DFT results

PBEsol run on PdPtAs4 [P21/c], (001) surface, 6.0 Å film finished: CBM depth below vacuum = 4.75 eV
HSE06 run on MgF2 [Pbcn], (010) surface, 5.6 Å film finished: CBM depth below vacuum = 1.76 eV
PBEsol run on HgAlSCl(11-20) slab [P3m1, trigonal], 9.1 Å thick layer finished: CBM depth below vacuum = 3.77 eV
r2SCAN run on ScAlO3(010) slab [P2_1/m, monoclinic], 8.1 Å thick layer finished: CBM depth below vacuum = 1.49 eV
HSE06 run on Rb2PdSSe(100) slab [Cmc2_1, orthorhombic], 7.4 Å thick layer finished: CBM depth below vacuum = 1.64 eV
PBEsol run on Y2CI2, 2D sheet finished: CBM depth below vacuum = 4.67 eV
LDA run on BaSrSi(100) slab [Pnma, orthorhombic], 8.4 Å thick layer finished: CBM depth below vacuum = 0.63 eV
HISS run on MgCdZnSe3(11-20) slab [P3m1, trigonal], 4.2 Å thick layer finished: CBM depth below vacuum = 3.19 eV
r2SCAN+rVV10 run on KZn4P3(11-20) slab [R-3m, rhombohedral], 8.0 Å thick layer finished: CBM depth below vacuum = 3.06 eV
rev-vdW-DF2 run on BaSiF6(110) slab [Fm-3m, cubic], 6.0 Å thick layer finished: CBM depth below vacuum = 2.86 eV
PBEsol+D3 run on SrAu2SnS4 [I222], (010) surface, 7.6 Å film finished: CBM depth below vacuum = 4.03 eV
HSE12s run on HfO2 [Pmn21], (100) surface, 5.1 Å film finished: CBM depth below vacuum = 2.00 eV [observed: HfO2 (phase not stated): electron affinity = 2.7 eV]
PBEsol run on Mg2Pb3S3Se2(11-20) slab [R-3m, rhombohedral], 4.0 Å thick layer finished: CBM depth below vacuum = 2.95 eV
MGGAC run on InGaTe2(101) slab [I4/mcm, tetragonal], 5.2 Å thick layer finished: CBM depth below vacuum = 4.20 eV
HSE06 run on CdHgTe2(001) slab [Pnma, orthorhombic], 12.0 Å thick layer finished: CBM depth below vacuum = 3.60 eV
HSE06 run on InGaPAs(010) slab [Pmm2, orthorhombic], 18.3 Å thick layer finished: CBM depth below vacuum = 4.01 eV